{"compound": "OsSi", "space_group": "Pm-3m", "system": "freestanding 0.42-nm-thick (111)-oriented thin film, 5 atomic layers, both faces Si-terminated", "method": "r2SCAN", "remark": "this method missed its lab check on elements' work functions", "WF [eV]": 5.39}
{"compound": "amorphous Ga2O3", "system": "Ga atom (bonded to 4 O; 3.86 Å from the defect) at interstitial H (charge -1; as H on metal; nearest metals Ga at 1.5 Å, Ga at 2.6 Å, Ga at 3.4 Å, Ga at 3.4 Å and Ga at 3.5 Å)", "method": "r2SCAN", "remark": "not checked against measurements; a learned potential made the glass; usually not the lowest form at this charge; without the cell's charged background, about 0.2 eV higher per unit of positive charge; with the core hole its sign may differ", "initial-state Ga 1s core-level binding energy shift relative to the Ga average in the defect-free film [eV]": -0.26, "change in the atom's initial-state Ga 1s binding energy on introducing the defect [eV]": -0.03}
{"compound": "wurtzite AlN", "space_group": "P6_3mc", "system": "complex of Mg substituting for Al and C substituting for N, charge +1, spin 1/2, about C1 symmetry, nucleus: N with 4 Al at 1.85 to 1.90 Å, 3.09 Å from the atom with the most spin", "method": "HSE06", "remark": "this charge is never the stable one", "¹⁴N principal hyperfine coupling constant (smallest in magnitude) [MHz]": 4.97, "intermediate-magnitude principal value of the ¹⁴N hyperfine tensor [MHz]": 5.00, "largest-magnitude principal value of the ¹⁴N hyperfine tensor [MHz]": 11.7, "part of the ¹⁴N hyperfine constant a_iso due to core-electron spin polarization [MHz]": -2.06}
{"compound": "hydrolysis of the Si–H bond of the silicon cluster model SiH(SiH3)2-H in water", "system": "6 further explicit waters, in pure water, associative path", "method": "LC-ωPBE-D3(BJ)/SMD//B3LYP-D4", "remark": "this method missed its lab check", "maximum Gibbs energy rise from the reactants or any minimum to a later transition state at 25 °C [kJ/mol]": 109.6, "log10 of the Eyring rate constant per bond (s⁻¹) in pure water at 25 °C": -6.4}
{"compound": "amorphous In-Ga-O with In:Ga = 3:1", "system": "O atom (bonded to 3 In at 2.02 to 2.09 Å), defect-free, quenched sample 7", "method": "LAK on r2SCAN geometries", "remark": "such values missed their lab check; a learned potential made the glass", "¹⁷O quadrupole coupling constant (C_Q) [MHz]": 5.02}
{"compound": "ZrSi2", "space_group": "Cmcm", "system": "Ca on Zr's site", "method": "PBEsol on r2SCAN geometries", "remark": "not checked against measurements", "defect formation energy of dissolved Ca, chemical potentials fixed by bulk Ca and bulk Zr [eV]": 1.77}
{"compound": "ZnSe (F-43m) with Cu on 6.25% of the Zn sites (1.4×10²¹ cm⁻³)", "system": "periodic array of neutral dopants, at the undoped r2SCAN lattice, no spin-orbit coupling", "method": "r2SCAN", "remark": "not checked against measurements", "doping-induced shift of the lowest sublevel of the split valence band edge [eV]": -0.471, "Bloch spectral weight of the lowest level of the split VBM [%]": 20, "dopant-induced energy shift of the second-lowest-lying state split from the valence-band edge [eV]": 0.297, "second-lowest-sublevel spectral weight of the split valence band edge Ev [%]": 77}
{"compound": "interstitial O near the interface of amorphous HfO2 on monolayer WS2", "system": "0.1 Å into the monolayer WS2 from interface 1, bonded to 1 S at charge 0, bonded to 1 H + 1 Hf at charge -2", "method": "TASK", "remark": "one site in one model; the defect moves or rebonds away from this site; the same calculation in HSE06 missed its lab check", "Hubbard U of the defect level, U_eff, with q = -1 as the middle charge state [eV]": -1.80}
{"compound": "amorphous In2O3", "system": "In atom (neighbours O at 2.04, 2.07, 2.19, 2.19 and 2.30 Å; nearest metal In at 3.01 Å; 3.29 Å from the defect) at an O vacancy (charge +2; the missing O was bonded to 3 In; nearest metals In at 2.3 Å, In at 2.4 Å, In at 3.3 Å, In at 3.4 Å and In at 4.0 Å)", "method": "r2SCAN", "remark": "such values missed their lab check, which had only other elements; a learned potential made the glass; includes a lasting rearrangement of the glass", "nuclear quadrupole interaction constant C_Q(¹¹⁵In) [MHz]": 288, "EFG asymmetry parameter η": 0.83}
{"compound": "amorphous Al2O3 with 7.2 OH groups/nm²", "system": "Cl atom (bonded to Nb; one of 5 alike) of intact adsorbed NbCl5, coverage 0.90 per nm²", "method": "PBEsol ΔSCF on r2SCAN+rVV10 geometries", "remark": "not checked against measurements; one small patch, and a learned potential made the glass; the surface is metastable, as it has a lower form", "ΔBE Cl 2p3/2 vs. gaseous NbCl5 reference averaged over 5 Cl atoms bonded to Nb [eV]": -1.83}
{"compound": "As vacancy near the interface of pseudomorphic In0.5Al0.5As on In0.5Ga0.5As(001)", "system": "8.1 Å into the In0.5Al0.5As from interface 2, at a site bonded to 2 Al + 2 In", "method": "TASK", "remark": "one site in one model; the same calculation in HSE06 missed its lab check", "thermodynamic charge transition level ε(+1/-1) referenced to the In0.5Ga0.5As valence band maximum [eV]": 0.67}
{"compound": "Ga interstitial near the amorphous Al2O3/amorphous InGa3Zn2O8 interface", "system": "1.8 Å into the amorphous InGa3Zn2O8 from interface 1, bonded to 4 O at charge +3, bonded to 3 O + 1 Zn at charge +1", "method": "TASK", "remark": "one site in one model; shallow levels aren't counted; includes a wider rearrangement of the stack; its depth differs with its charge", "energetically favored charge state with the Fermi level at the top of the valence band of amorphous InGa3Zn2O8 [e]": 3, "charge state of lowest formation energy at the conduction band minimum of amorphous InGa3Zn2O8 [e]": 1}
{"compound": "h-BN", "space_group": "P6_3/mmc", "system": "complex of the B vacancy and C substituting for B, at the measured lattice, charge -1, spin 1/2, about Cs symmetry, nucleus: B with 3 N at 1.39 to 1.47 Å, 1.39 Å from the atom with the most spin", "method": "r2SCAN on HSE06 geometries", "remark": "in a test radical the isotropic part was over 25% off the all-electron value", "¹¹B isotropic HFCC [MHz]": -11.4, "¹¹B anisotropic hyperfine constant b (A∥ = a + 2b) [MHz]": 3.37}
{"compound": "amorphous 1:2:1 indium-gallium-zinc oxide", "system": "O atom (bonded to 3 Ga and 1 Zn; 3.45 Å from the defect) at an O vacancy with one H 2.4 Å away (charge -1; as H on metal; the missing O was bonded to 3 Ga; the metals nearest to the vacant site are Ga at 1.4 Å, Zn at 2.0 Å, Ga at 2.3 Å, Zn at 3.0 Å and Ga at 3.2 Å)", "method": "r2SCAN", "remark": "not checked against measurements; a learned potential made the glass; metals trap two of the electrons, and in HSE06 such forms are almost never as stable as charge +1; without the cell's charged background, about 0.2 eV higher per unit of positive charge; with the core hole its sign may differ", "initial-state O 1s core-level binding energy shift relative to the O average in the defect-free film [eV]": -0.12, "change in the atom's initial-state O 1s binding energy on introducing the defect [eV]": -0.07}
{"compound": "second transition state in the aqueous cleavage of the Si-O bond of Si(CH3)2-O in the ring Si(CH3)2O(SiH2O)3 (a cluster model of a low-k organosilicate) by acid hydrolysis with H3O⁺", "system": "3 further explicit waters, etchant at 1 mol/L, associative path; at this point: Si-O breaks and H transfer", "method": "ωB97M-V/SMD//B3LYP-D4", "Si-O WBO (bond to leaving group)": 0.20, "net atomic charge of the silicon centre from intrinsic atomic orbitals [e]": 1.65, "leaving O atom charge (IAO) [e]": -0.86}
{"compound": "ordered Hf0.5Zr0.5O2", "space_group": "Pc", "system": "complex of interstitial H and Al substituting for Hf, polar orthorhombic phase, Hf and Zr in alternate (001) planes, charge -1, spin 1/2, about C1 symmetry, nucleus: Hf with 7 O at 2.06 to 2.34 Å, 3.28 Å from the atom with the most spin", "method": "r2SCAN on HSE06 geometries", "remark": "this charge is never the stable one", "spin density integrated over the atom's Voronoi cell [electrons]": 0.078}
{"compound": "4H-CSi", "system": "Hg substituting for Si, 4H polytype, charge 0, spin 1, on the hexagonal site of Si, about Cs symmetry", "method": "r2SCAN on HSE06 geometries", "total spin population on the C atoms [electrons]": 1.70, "total spin population on the Hg atoms [electrons]": 0.20, "total spin population on the Si atoms [electrons]": 0.10}
{"compound": "Ni2Si", "space_group": "Pnma", "system": "freestanding 1.75-nm-thick (001)-oriented thin film, 30 atomic layers, both faces Ni-terminated and cut 0.64 Å above the next Si layer", "method": "r2SCAN", "density of states at the Fermi level [states/(eV atom)]": 0.475}
{"compound": "conversion of Si3H8* and F* into SiH3SiH2SiH2* and HF* over the silicon-terminated (10-11) facet of hexagonal MoSi2", "method": "rev-vdW-DF2", "remark": "the surface itself rearranges", "Si–H distance in the transition state, breaking bond [Å]": 1.77, "dTS(H-F), forming bond [Å]": 1.28, "absolute value of the transition-state imaginary frequency, frozen slab [cm^-1]": 883, "Bader charge on the adsorbate in the transition state (net) [e]": -0.49, "ZPE correction to Ea,fwd [eV]": -0.10}
{"compound": "bare ruthenium (0001) substrate", "system": "band of the C-C stretch of CH3 bonded to C (2 modes per cell) at the reacting site after the step ZnEt* → Zn* + Et* (earlier: ZnEt2 dissociates at its bond to Et), 1.0 nm² cell", "method": "rev-vdW-DF2", "remark": "such values missed their lab check in r2SCAN+rVV10; the product may have lower forms", "intensity-weighted mean harmonic frequency [cm^-1]": 949}
{"compound": "SiH4 adsorbate on a tetragonal WSi2(112) slab with Si termination and a pre-existing O adlayer of 14.5 atoms nm⁻²", "system": "1.24 nm² cell", "method": "RPBE//rev-vdW-DF2", "remark": "the same calculation in rev-vdW-DF2 missed its lab check on clean surfaces; the surface itself rearranges; the layer has a lower arrangement that the search missed; may include a further rebuilding of the surface; it binds differently on the clean surface", "ΔE_ads relative to the clean surface (positive = weaker adsorption) [eV]": 0.04}
{"compound": "amorphous SiO2 (1.4 free OH nm⁻²)", "system": "one impact of a neutral 5 eV Cl atom, incident along the normal, aimed at a point 0.1 Å from the highest Si atom, on a line that passes 1.28 Å from O at the top and 1.96 Å from H 0.1 Å above the top, slab at 0 K", "method": "r2SCAN molecular dynamics", "remark": "the total energy wasn't well conserved; one trajectory, not a mean; a learned potential made the glass", "maximum recoil energy of any O target atom [eV]": 1.57, "maximum recoil energy of any Si target atom [eV]": 0.64, "maximum recoil energy of any H target atom [eV]": 0.20}
{"compound": "Si2Ta", "space_group": "P6_222", "system": "cleavage along the (0001) plane, C40 structure, cut between atomic planes 2.19 Å apart, with Ta and Si outermost on both sides", "method": "PBEsol on rescaled r2SCAN geometries", "remark": "not checked against measurements", "relaxed W_sep (1×1 cell, total for the two surfaces) [J m-2]": 5.21, "rigid W_sep (both faces together, unrelaxed) [J m-2]": 5.46, "rigid-block cohesive strength estimated at the separation of maximum traction in r2SCAN [GPa]": 39.7}
{"compound": "amorphous 2:3:1 indium-gallium-zinc oxide", "system": "O atom (bonded to 2 In and 1 Ga; 2.81 Å from the defect) at an O vacancy holding two H (charge +2; as one H on metal and a hydroxyl; the missing O was bonded to 1 In, 2 Ga and 1 Zn; nearest metals Ga at 1.8 Å, Ga at 2.3 Å, In at 2.4 Å, Zn at 2.8 Å and Ga at 3.4 Å)", "method": "HSE06 on r2SCAN geometries", "remark": "such values missed their lab check; a learned potential made the glass", "¹⁷O quadrupole coupling constant (C_Q) [MHz]": 3.91}